First-principles data

At the B2GP-PLYP-D3(BJ)//ωB97X-D3(BJ) level, the gas-phase dissociative electron attachment e⁻ + HfCl(NMe2)3 → HfCl(NMe2)2⁻ + NMe2 (remark: not checked against measurements) shows a minimum energy thermochemically required for the reaction at 0 K of 3.82 eV.

At the r²SCAN with half a core hole level, an O atom (neighbours Ga at 1.82 Å (which has 4 O), Ga at 1.89 Å (4 O), Ga at 2.11 Å (5 O); 2.31 Å from the defect) at an O vacancy (charge +2; the missing O was bonded to 4 Ga; nearest metals Ga at 2.1 Å, Ga at 2.2 Å, Ga at 2.3 Å, Ga at 2.4 Å and Ga at 3.3 Å) in Ga2O3 (amorphous) (remark: such values missed their lab check; a learned potential made the glass) shows a change in oxygen K-edge X-ray absorption onset energy from that of the same atom without the defect of -0.08 eV and a defect-induced shift of the same atom's O K-edge absorption centroid of -0.50 eV.

According to r²SCAN+rVV10, SiH2(NHtBu)2 adsorbed on Ge(100)-(2×1), with one Cl on each dimer atom (coverage 0.39 per nm², intact) has a d_min(H_ads···Cl_surf), nonbonded of 2.87 Å.

At the HSE06 level, H interstitial in amorphous Ga-Zn-O (Ga:Zn = 5:1) (mean over sites) (remark: a learned potential made the glass; not checked against measurements) shows a lowest barrier for a single proton hop to another O in the +1 charge state of 0.70 eV, an Ea,min of a single metal-to-metal H hop, q = -1 of 0.81 eV and a minimum one-step migration barrier of H from a metal cation to a lattice oxygen, giving OH, in the -1 charge state of 1.30 eV.

At the rev-vdW-DF2//r²SCAN+rVV10 level, WOCl4 on an unpassivated Si(100) wafer surface, p(2×2) with buckled dimers (coverage 0.85 per nm², reacted: split into WOCl2 (on Si) and 2 × Cl (on Si), 2 W-Cl bonds opened) (remark: the same calculation in r2SCAN+rVV10 missed its lab check; other products may be lower) shows a reaction energy for chemisorption from the gas, with reaction at the surface (negative = exothermic) of -3.84 eV.

According to ωB97M-V/C-PCM//B3LYP-D4, the wet-etch step in which aqueous OH⁻ and N(CH3)4⁺ together break the Si-O bond of the SiO2 model Si(OSiH3)2(OH)-OSiH3 (3 further explicit waters, etchant at 1 mol/L, its parts already together, associative path) (remark: this method missed its lab check) has a ΔG‡(25 °C, largest rise from reactants or any earlier minimum) of 67.3 kJ/mol and a base-10 logarithm of the per-bond Eyring rate in s⁻¹ at 25 °C and a pre-associated etchant concentration of 1 mol L⁻¹ of 1.0.

According to r2SCAN, cubic RuAl (Pm-3m, No. 221) (in tension along [111], other stresses relaxed) (remark: run without spin, though a magnetic state lies lower at the highest stress) has a length of the most stretched Ru–Al bond at 12.5% tensile strain of 2.904 Å.

According to RPBE//rev-vdW-DF2, Ir(EtCp)(CO) adsorbed on Ir(111) (remark: the same calculation in rev-vdW-DF2 missed its lab check) has an E_form using solid Ir and CH4, H2O and H2 gases as references of 8.99 eV.

At the PBE0-D3(BJ)//ωB97X-D3(BJ) level, gaseous CFCl2I (name: dichlorofluoroiodomethane) (remark: not checked against measurements) shows a VEA of 0.56 eV, an adiabatic electron affinity of 1.68 eV and a vertical electron detachment energy of the anion of 2.78 eV.

According to PBE0-D3(BJ)/SMD//B3LYP-D4, the aqueous cleavage of the Si-O bond of Si(CH2NH2)(OH)2-OSiH3 (a cluster model of a low-k film or a silane's monolayer) by water (helped by H3PO4) (3 further explicit waters, etchant at 1 mol/L, associative path) (remark: this method missed its lab check) has a ΔGRC relative to isolated reactants (T = 25 °C) of -59.4 kJ/mol, a Gibbs free energy change at 25 °C from the separated reactants to transition state 1 (Si-O bond-forming step) of -14.4 kJ/mol, a G_rel of the 1st intermediate (adduct, T = 25 °C, referenced to separated reactants) of -16.9 kJ/mol, a ΔG of TS2 vs. separated reactants (H transfer, 25 °C) of -5.1 kJ/mol, a Gibbs energy ΔG of the 2nd intermediate (addition complex) relative to the infinitely separated reactants at 25 °C of -7.2 kJ/mol and a ΔG‡ for Si-O cleavage with H transfer via TS3 measured from the separated reactants at 25 °C of -2.1 kJ/mol.

According to LAK on r²SCAN geometries, an In atom (bonded to 5 O; 3.88 Å from the defect) at interstitial H (charge +1; as a hydroxyl; nearest metals Zn at 2.4 Å, Zn at 2.5 Å, In at 2.7 Å, Ga at 3.5 Å and In at 3.6 Å) in amorphous InGaZnO4 of low density (5.24 g/cm³) (remark: such values missed their lab check, which had only other elements; a learned potential made the glass) has a ¹¹⁵In NQCC (C_Q) of 129 MHz.

At the r²SCAN with HSE06 band edges level, the Ni_Y defect in monoclinic YAl3N4 (Cm, No. 8) (an ordered alloy) (remark: a charge may not be stable; the carriers may be the host's own; this method missed its lab check) shows a maximum stable charge state, q_max of 4 e.

At the PBEsol level, the band of the bend of OH bonded to two Al (mixed with the bend of OH bonded to two Al and Mo; the 2nd highest in wavenumber of 4 such; 5 modes per cell) at the reacting site after the step O-H* + O-MoF5* → (O)2MoF4* + HF (earlier: MoF6 binds at O-H and loses F as HF) on hydroxylated α-Al2O3(0001), with 15.3 bridging OH per nm² (1.4 nm² cell) (remark: not checked against measurements; the product may have lower forms; rough, from few k-points) shows a total in-plane IR intensity per cell (both components added) of 810 km/mol.

According to ωB97M-V/C-PCM//B3LYP-D4, the breaking of the silicon-silicon bond in Si(SiH3)(OH)2-SiH3 (a molecular model of silicon) by HF under aqueous conditions (3 further explicit waters, etchant at 1 mol/L, associative path) (remark: this method missed its lab check; the change with temperature is unreliable) has a decadic logarithm of the Eyring–Polanyi rate per bond in s⁻¹ at 80 °C with etchant at 1 mol dm⁻³ of -0.7.

At the RPBE//rev-vdW-DF2 level, CH3 ligand loss (Al(Me-amd)(CH3)* → Al(Me-amd)* + CH3*) on RhAl(110) with mixed Al/Rh termination (Me-amd: N,N'-dimethylacetamidinate) (remark: this method puts whole depositions too far uphill) shows an energy of reaction with all species adsorbed separately of -0.20 eV.

At the scalar-relativistic r²SCAN level, a neutral Ba atom interacting with a neutral Os atom in vacuum (lowest electronic state found, spin-unrestricted) shows a S² expectation value at an internuclear distance of 0.4 Å of 2.01, a S² expectation value at an internuclear distance of 0.45 Å of 2.00, a S² expectation value at an internuclear distance of 0.5 Å of 2.01, a S² expectation value at an internuclear distance of 0.6 Å of 2.02, a S² expectation value at an internuclear distance of 0.7 Å of 2.01 and a S² expectation value at an internuclear distance of 0.8 Å of 1.01.

According to PBEsol + Boltzmann transport with a constant mean free path, orthorhombic NaAuSn (Pnma, No. 62) (r2SCAN structure, axes b < a < c) (remark: the same calculation in r2SCAN missed its lab check) has an apparent carrier concentration from the magnitude of the mean Hall coefficient at 295 K of 2.34 ×10²² cm⁻³ and a ratio of Hall mobility to mean free path (in nm) at 295 K of 1.09 cm² V⁻¹ s⁻¹.

According to r2SCAN, a free-standing 3 nm thick (101) film of CuAl2 (I4/mcm) (48 atomic layers, both faces Al-terminated and cut 0.34 Å above the next Cu layer, 300 K, current along [1-1-1], by projection on atomic spheres) has a fraction of the ballistic conductance carried by layer 13 from the top (Al) of 1.4 %, a fraction of the ballistic conductance carried by layer 14 from the top (Cu) of 3.4 %, a fraction of the ballistic conductance carried by layer 15 from the top (Al) of 1.4 %, a fraction of the ballistic conductance carried by layer 16 from the top (Al) of 1.5 %, a fraction of the ballistic conductance carried by layer 17 from the top (Cu) of 3.5 % and a fraction of the ballistic conductance carried by layer 18 from the top (Al) of 1.4 %.

According to r2SCAN, the As_O defect in monoclinic HfO2 (on the O site with 3 Hf neighbours at a mean 2.08 Å, net spin 1 μB at charge 0 and 0 μB at charge -1) (remark: one charge is never the lowest (negative U); such energies were too low in their lab check) has a vertical emission energy for radiative electron capture at charge state 0 of 0.95 eV and a vertical photoionization energy for electron emission from charge state -1 of 2.71 eV.

According to transition-state theory on HSE06-D3(BJ)//r²SCAN+rVV10, the reaction O-H* + Ru(EtCp)(dmpd) → O-Ru(EtCp)* + Hdmpd (Ru(EtCp)(dmpd) = (2,4-dimethylpentadienyl)(ethylcyclopentadienyl)ruthenium) at a full inhibitor layer of (dimethylamino)trimethylsilane (bound by SiMe3(NMe2) + H* → SiC3H9* + C2H7N; 2.8 per nm²) on amorphous SiO2 with 4.1 OH/nm² (1.45 nm² cell, gas at 10 Pa) (remark: not checked against measurements; from a constrained structure, not a true saddle; one patch of a glass that a learned potential made; the slab has a lower form; with estimated vibrations) has a kB T² d ln k/dT for the reaction from the adsorbed state at 250 °C of 2.89 eV, a log10[k(250 °C)/s⁻¹] for the adsorbed precursor state reacting of -14.5, a log10 of the back-reaction rate constant in s⁻¹ at 250 °C of 8.1 and a log10 of the reaction probability per surface collision at 250 °C of -28.6.

According to r2SCAN, an In atom (bonded to 7 O at 2.11 to 2.60 Å) in a-In-Ga-O (cation ratio In:Ga = 3:1) (defect-free, quenched sample 1) (remark: such values missed their lab check, which had only other elements; a learned potential made the glass) has a ¹¹⁵In NQCC (C_Q) of -159 MHz and an asymmetry parameter η of the electric field gradient tensor of 0.79.

According to r²SCAN + Boltzmann transport with a constant relaxation time, hexagonal LaPdP (P63/mmc, No. 194) (r2SCAN structure) (remark: this method missed its lab check on Hall coefficients for a constant mean free path; the mean Hall coefficient's sign depends on the scattering that is assumed; so anisotropic that a polycrystal's value can lie far from the mean) has a low-field ordinary Hall constant at 295 K for a field applied along the a direction (positive if hole-like) of 32.0 ×10⁻¹⁰ m³/C, a low-field ordinary Hall coefficient RH at 295 K for B ∥ c of 42.2 ×10⁻¹⁰ m³/C and an ordinary Hall effect (OHE) coefficient averaged over orientations at 295 K (weak field, negative for electrons) of 35.4 ×10⁻¹⁰ m³/C.

According to r²SCAN+rVV10, the initially bare bixbyite In2O3(111) surface after replacement of 6.8 O/nm² with Cl (2 Cl per O replaced) (1.78 nm² cell) (remark: a rebuilt layer, which a real surface needn't reach; from a provisional projection) has a mean ICOHP per Cl–In bond, added Cl with 3 In neighbours of -2.53 eV and a mean Cl-In bond order (ICOBI) for added Cl bonded to 3 In of 0.34.

At the LDA level, a 5-layer stack of MoS2 in AbA BcB AbA BaB CbC stacking (sites lettered from the bottom, anions in capitals) (remark: not checked against measurements) shows a unit-cell parameter frozen at the single-layer value of 3.120 Å, an electrostatic potential offset between vacuum plateaus (top minus bottom) of 82.8 mV and a perpendicular 2D polarization P⊥ (positive from bottom to top) of 0.733 pC/m.